DFT-r2SCAN gives trigonal Zn2Hg3CdTe6 (P3m1, No. 156) a ΔHf of -0.36 eV per atom. mTASK predicts that orthorhombic TlCs2PO4 (Imm2, No. 44) has a calculated minimum direct band gap of 5.747 eV. DFT-r2SCAN gives Sr2MgNSb (P4/mmm) a volume of 24.3 Å^3/atom. DFT (LDA) predicts that cubic Ba2SbAsO6 (Fm-3m, No. 225) has an average electron effective mass of 0.25 m0. rVV10 gives tetragonal MoMgO4 (I4_1/amd, No. 141) a harmonic average of the effective mass of holes over crystal directions of 3.455 m0 and a ΔE (vs. Cmcm phase) of 69.13 meV/atom. PET-OMat-S (machine-learned potential) gives hexagonal MnCoGe (P63/mmc) (+1.6% biaxial strain in the (10-10) plane) a strain energy of 4.360 meV/atom and a half-trace of the in-plane stress tensor (compression negative) of 3.418 GPa. WC predicts that TaZrC2 (P-6) has a volume of 13.2 Å^3/atom. AM05 gives La6FeRuBi2 (R3m) a ΔHf of -0.46 eV per atom. MACE-MPA-0 (machine-learned potential) predicts that In2GeI4 (C2/m) has a volume of 40.8 Å^3/atom. AM05 predicts that tetragonal Bi3Mg4Cs (P4/mmm, No. 123) (remark: without LO-TO splitting) has an ω_max(Γ) of 256 cm⁻¹. DFT-HSE06 predicts that trigonal B4N2PAs (P3m1, No. 156) (remark: doubtful: it includes the strain energy of another functional's geometry) has a ΔHf of -0.14 eV per atom. vdW-DF-C09 predicts that I2Br (C2) (+1% uniaxial strain along [010]) (remark: without LO-TO splitting) has an ω_max(Γ) of 171 cm⁻¹.